Formula	Space group	System	Theory	Remark	Result
Cu3Sn	P63/mmc	Ir at the Sn position, 1 in every 6 substituted	DFT (PBEsol)	doubtful	substitution energy 0.89 eV
Y5Bi4Se	I4/m	(100) surface plane, thickness t = 19.4 Å	DFT (r2SCAN)	-	mean distance to the nearest neighbour 3.018 Å; distance between the film's outermost nuclei 19.18 Å; shortest distance between two atoms 2.950 Å
LaNi2Zn5	-	(010) film, about 7 Å thick (on the ordered crystal's own axes), with Hg for the outermost Zn	hybrid DFT (HSE06)	doubtful	density of states within about 0.2 eV of the Fermi level 0.506 states/eV per atom
CdZnS2	I-42d	(110) surface plane, thickness t = 7.9 Å	hybrid DFT (HSE06)	-	surface energy 0.42 J/m2
Mg14AgIn	P4/mmm	-	DFT (r2SCAN)	-	density of states within about 0.4 eV of the Fermi level 0.393 states/eV per atom
NbPt2Pd6	C2/m	(001) surface plane, thickness t = 11.8 Å	hybrid DFT (HSE06)	doubtful: it includes the strain energy of another functional's geometry	surface energy 1.47 J/m2
zirconium oxide (ZrO2)	P42/nmc	Ag at the Zr position, with 25% silver	DFT (r2SCAN)	-	lattice constant c 5.161 Å; mean distance from the doped site to its 4 nearest neighbours 2.028 Å; change in volume per atom 0.436 %
Au8Sb	I4/mmm	(110) surface, 12.6 Å film	hybrid DFT (HSE06)	doubtful: it includes the strain energy of another functional's geometry	surface energy 1.02 J/m2
SrAu2SiSe4	I222	(010) surface plane, thickness t = 11.6 Å	HISS	doubtful: it includes the strain energy of another functional's geometry	surface energy 0.38 J/m2
Y2AgSe	Cmcm	-	DFT (r2SCAN)	-	volume 24.5 Å³/atom
BaAu2AlSn	P4/nmm	neutral Sn on the Au site (9-fold site), 30 atoms/cell	hybrid DFT (HSE06)	doubtful: a label or description may not fit the structure that was computed	density of states within about 0.4 eV of the Fermi level 0.421 states/eV per atom
Pt7Ni2	P-31m	(11-20) surface plane, thickness t = 9.4 Å	DFT (r2SCAN)	-	density of states within about 0.2 eV of the Fermi level 0.905 states/eV per atom; spin polarisation near the Fermi level -24.28 %; largest spin moment on one atom 1.297 μB